At the MACE-MPA-0 (machine-learned potential) level, Co2Ag2CuRu (C2/m) (remark: doubtful: the cell and its end members may not have kept one structure) shows a mixing enthalpy with respect to P2/m CoAgCu and P2/m CoAgRu of 18.64 meV atom⁻¹.